| Crystal | Space group | Method | Result |
|---|---|---|---|
| NaTlPuBr6 | P-31c | r2SCAN+rVV10 | site moments (Pu) 4.03 μB; site moments (Br) -0.04 μB |
| Tl2Zn3TcF12 | R-3m | r²SCAN | site moments (Tc) 1.73 μB |
| NpTl2F6 | No. 136 | r2SCAN+U | site moments (Np) 2.58 μB |
| W2NI8 | No. 2 | r2SCAN+U+rVV10 | site moments (W) 0.62 μB; site moments (N) -0.40 μB |
| LiTlPuCl6 | P-31c | r2SCAN+rVV10 | site moments (Pu) 3.87 μB |
| Nb5CeK2O15 | No. 127 | r2SCAN+U | site moments (Ce) 0.94 μB |
| Sr2Ca6Mn7FeO24 | Amm2 | r2SCAN+U | site moments (Fe) 3.39 μB |
| Pt8FeV2 | No. 12 | r²SCAN | site moments (V) -1.19 μB; site moments (Fe) 3.47 μB |